DFT results

Q: What does RPBE on rescaled rev-vdW-DF2 geometries give for P in place of one Si atom 3.1 Å below the Ni-terminated δ-Ni2Si(100) surface (axes b < a < c) (remark: the same calculation in rev-vdW-DF2 missed its lab check on pure metals)?
A: The energy of the impurity at this site relative to the same kind of site 3.5 Å deep (negative means more stable here) is -0.06 eV.

Q: What does r2SCAN meta-GGA give for Zr substituting for Si at an extrinsic stacking fault (ESF) on (111) in cubic SiC in F-43m (charge 0) (remark: not checked against measurements)?
A: The ΔE_seg (site adjacent to the fault plane, nearest position, negative = segregation favored) is -0.216 eV and the change in fault energy per 1% of sites, estimated for a dilute random solid solution is -4.9 mJ/m².

Task: estimate the RPBE on r2SCAN geometries result for Pb replacing Cu at the peak of the γ-surface path for a 1/6[11-2] displacement on (111) in cubic Cu in Fm-3m (remark: not checked against measurements).
Answer: ΔE_seg (site adjacent to the fault plane, nearest position, negative = segregation favored) -0.162 eV

Q: What does RPBE on rescaled rev-vdW-DF2 geometries give for the Mn_Mo substitutional defect in the outermost plane of the stepped Mo(321) facet (remark: the same calculation in rev-vdW-DF2 missed its lab check on pure metals; reference state: its moment differs between functionals, so its structure may too)?
A: The energy of the impurity at this site relative to the same kind of site 4.0 Å deep (negative means more stable here) is -0.64 eV.

Q: What does r2SCAN (VASP) give for Fe_In at the (111) intrinsic stacking fault in cubic InP in F-43m (charge 0) (remark: not checked against measurements)?
A: The ΔE_seg (site adjacent to the fault plane, nearest position, negative = segregation favored) is 0.003 eV, the ΔE_seg (most favorable site near the fault, negative = segregation favored) is -0.003 eV and the change in the fault energy per 1% of sites (of the In sites, estimated for a dilute random solution) is -0.3 mJ/m².

Q: What does r2SCAN (VASP) give for Hf_Ge at the (111) intrinsic stacking fault in cubic Ge in Fd-3m (charge 0) (remark: not checked against measurements)?
A: The ΔE_seg (site adjacent to the fault plane, nearest position, negative = segregation favored) is -0.221 eV and the change in fault energy per 1% of sites, estimated for a dilute random solid solution is -8.9 mJ/m².

Q: What does r2SCAN (VASP) give for Sb on As's site at the extrinsic stacking fault on (111) in GaAs in F-43m (charge 0) (remark: not checked against measurements)?
A: The ΔE_seg (site adjacent to the fault plane, nearest position, negative = segregation favored) is -0.008 eV and the ΔE_seg (most favorable site near the fault, negative = segregation favored) is -0.019 eV.

Q: What does rev-vdW-DF2 give for C in place of one Ir atom 0.8 Å below the Si-terminated IrSi(011) surface (axes b < a < c, C relaxes off the site) (remark: this method missed its lab check on pure metals; reference state: a whole plane shifted sideways, so it may depend on the slab's size)?
A: The energy of the impurity at this site relative to the same kind of site 3.5 Å deep (negative means more stable here) is -0.12 eV.

Task: estimate the PBEsol on r2SCAN geometries result for Sc_Mo at the (110) stacking fault in tetragonal MoSi2 in I4/mmm (with a shift of 1/4[1-11]) (remark: not checked against measurements).
Answer: ΔE_seg (site adjacent to the fault plane, nearest position, negative = segregation favored) -0.437 eV

Task: estimate the HSE06 on r2SCAN geometries result for Sb_N at the (111) intrinsic stacking fault in cubic GaN in F-43m (charge 0) (remark: not checked against measurements).
Answer: ΔE_seg (site adjacent to the fault plane, nearest position, negative = segregation favored) 0.155 eV and ΔE_seg (most favorable site near the fault, negative = segregation favored) -0.029 eV

Q: What does r2SCAN (VASP) give for Zr on Al's site at the intrinsic stacking fault on (111) in Al in Fm-3m (remark: not checked against measurements; the reference site may not be converged)?
A: The ΔE_seg (site adjacent to the fault plane, nearest position, negative = segregation favored) is -0.232 eV.

Q: What does RPBE on r2SCAN geometries give for a Ru vacancy at the coherent (10-12) twin boundary in hexagonal Ru in P63/mmc (remark: not checked against measurements; the reference site may not be converged)?
A: The segregation energy at the smaller site in the fault plane (negative = bound) is -1.046 eV.

Q: What does r2SCAN meta-GGA give for Al_Si at the (001) stacking fault in orthorhombic TiSi2 in Fddd (with a shift of 1/4[110], axes b < a < c) (remark: not checked against measurements)?
A: The ΔE_seg (site adjacent to the fault plane, nearest position, negative = segregation favored) is -0.005 eV and the ΔE_seg (most favorable site near the fault, negative = segregation favored) is -0.026 eV.

Task: estimate the RPBE on r2SCAN geometries result for Y replacing Ta at the peak of the γ-surface path for a 1/2[1-11] displacement on (110) in cubic Ta in Im-3m (remark: not checked against measurements).
Answer: ΔE_seg (site adjacent to the fault plane, nearest position, negative = segregation favored) -0.508 eV

Task: estimate the BEEF-vdW on rescaled rev-vdW-DF2 geometries result for Nb substituting for one Si atom in the top layer of the Co/Si-terminated CoSi(100) surface (remark: the same calculation in rev-vdW-DF2 missed its lab check on pure metals).
Answer: energy of the impurity at this site relative to the same kind of site 4.4 Å deep (negative means more stable here) -0.39 eV

Task: estimate the PBEsol on r2SCAN geometries result for Si on Al's site at the I2 stacking fault on (0001) in AlN in P63mc (charge +1) (remark: not checked against measurements).
Answer: dopant segregation energy at the site closest to the fault plane, taken from the side of the polar fault with the lower dopant energy, negative values meaning segregation is favored 0.285 eV and minimum segregation energy over sites near the planar fault, for the side of the polar fault on which the defect has the lower energy, negative if bound to the fault 0.014 eV

Q: What does PBEsol on rescaled r2SCAN geometries (VASP) give for Sb_Si at the (111) intrinsic stacking fault in cubic Si in Fd-3m (charge +1) (remark: not checked against measurements; may be wrong, to judge by measurements)?
A: The ΔE_seg (site adjacent to the fault plane, nearest position, negative = segregation favored) is -0.042 eV.

Q: What does HSE06 on r2SCAN geometries (VASP) give for Be_Ga at the (110) APB in cubic GaSb in F-43m (charge -1) (remark: not checked against measurements)?
A: The ΔE_seg (site adjacent to the fault plane, nearest position, negative = segregation favored) is 0.199 eV and the ΔE_seg (most favorable site near the fault, negative = segregation favored) is -0.014 eV.

Task: estimate the RPBE on r2SCAN geometries result for Si on Al's site at the antiphase boundary on (112) in NiAl in Pm-3m (with a shift of 1/2[11-1]) (remark: not checked against measurements).
Answer: ΔE_seg (site adjacent to the fault plane, nearest position, negative = segregation favored) -0.082 eV and ΔE_seg (most favorable site near the fault, negative = segregation favored) -0.146 eV

Q: What does r2SCAN meta-GGA give for Sb_Se at the (111) intrinsic stacking fault in cubic ZnSe in F-43m (charge -1) (remark: not checked against measurements)?
A: The dopant segregation energy at the site closest to the fault plane, taken from the side of the polar fault with the lower dopant energy, negative values meaning segregation is favored is 0.013 eV and the minimum segregation energy over sites near the planar fault, for the side of the polar fault on which the defect has the lower energy, negative if bound to the fault is 0.005 eV.

Task: estimate the PBEsol on r2SCAN geometries result for La replacing Rh at the peak of the γ-surface path for a 1/6[11-2] displacement on (111) in cubic Rh in Fm-3m (remark: not checked against measurements).
Answer: ΔE_seg (site adjacent to the fault plane, nearest position, negative = segregation favored) -0.466 eV

Q: What does RPBE on r2SCAN geometries give for gallium on the scandium sublattice at an SISF on (111) in cubic Al3Sc in Pm-3m (with a shift of 1/3[-1-12]) (remark: not checked against measurements)?
A: The ΔE_seg (site adjacent to the fault plane, nearest position, negative = segregation favored) is -0.343 eV.

Task: estimate the PBEsol on r2SCAN geometries result for Zn_In at the (0001) I2 stacking fault in hexagonal InN in P63mc (charge -1) (remark: not checked against measurements).
Answer: dopant segregation energy at the site closest to the fault plane, taken from the side of the polar fault with the lower dopant energy, negative values meaning segregation is favored 0.083 eV and minimum segregation energy over sites near the planar fault, for the side of the polar fault on which the defect has the lower energy, negative if bound to the fault 0.003 eV

Task: estimate the r2SCAN meta-GGA result for Co on Ag's site at the coherent twin boundary on (111) in Ag in Fm-3m (remark: not checked against measurements; an electronic state is unsure).
Answer: ΔE_seg (site adjacent to the fault plane, nearest position, negative = segregation favored) 0.080 eV and ΔE_seg (most favorable site near the fault, negative = segregation favored) 0.005 eV

Q: What does PBEsol on r2SCAN geometries give for Cu_Ir at the (110) APB in cubic IrAl in Pm-3m (with a shift of 1/2[1-11], after sliding sideways from the ideal structure) (remark: not checked against measurements; the reference site may not be converged)?
A: The ΔE_seg (site adjacent to the fault plane, nearest position, negative = segregation favored) is -0.422 eV.

Task: estimate the PBEsol on rescaled r2SCAN geometries (VASP) result for Sn_As at the (111) intrinsic stacking fault in cubic InAs in F-43m (charge -1) (remark: not checked against measurements; uncertain by about 0.005 eV from the potential step across the fault).
Answer: dopant segregation energy at the site closest to the fault plane, taken from the side of the polar fault with the lower dopant energy, negative values meaning segregation is favored 0.019 eV and minimum segregation energy over sites near the planar fault, for the side of the polar fault on which the defect has the lower energy, negative if bound to the fault 0.008 eV

Task: estimate the r2SCAN meta-GGA result for In_Si at the (110) stacking fault in tetragonal WSi2 in I4/mmm (with a shift of 1/4[1-11]) (remark: not checked against measurements).
Answer: ΔE_seg (site adjacent to the fault plane, nearest position, negative = segregation favored) -0.077 eV

Task: estimate the PBEsol on r2SCAN geometries result for Ti_Ru at the (110) APB in cubic RuAl in Pm-3m (with a shift of 1/2[1-11], after sliding sideways from the ideal structure) (remark: not checked against measurements).
Answer: ΔE_seg (site adjacent to the fault plane, nearest position, negative = segregation favored) -0.080 eV and ΔE_seg (most favorable site near the fault, negative = segregation favored) -0.050 eV

Task: estimate the r2SCAN meta-GGA result for Y on Ir's site at the intrinsic stacking fault on (111) in Ir in Fm-3m (remark: not checked against measurements).
Answer: ΔE_seg (site adjacent to the fault plane, nearest position, negative = segregation favored) -0.457 eV

Task: estimate the PBEsol on r2SCAN geometries result for Si replacing W at the peak of the γ-surface path for a 1/2[11-1] displacement on (112) in cubic W in Im-3m (remark: not checked against measurements).
Answer: ΔE_seg (site adjacent to the fault plane, nearest position, negative = segregation favored) -1.114 eV

Task: estimate the RPBE on r2SCAN geometries result for Al_Rh at the (110) APB in cubic RhAl in Pm-3m (with a shift of 1/2[1-11], after sliding sideways from the ideal structure) (remark: not checked against measurements).
Answer: ΔE_seg (site adjacent to the fault plane, nearest position, negative = segregation favored) -1.263 eV

Task: estimate the HSE06 on r2SCAN geometries result for the N vacancy at the coherent twin boundary on (111) in BN in F-43m (a rotation twin, charge +1) (remark: not checked against measurements).
Answer: dopant segregation energy at the site closest to the fault plane, taken from the side of the polar fault with the lower dopant energy, negative values meaning segregation is favored 0.175 eV and minimum segregation energy over sites near the planar fault, for the side of the polar fault on which the defect has the lower energy, negative if bound to the fault 0.045 eV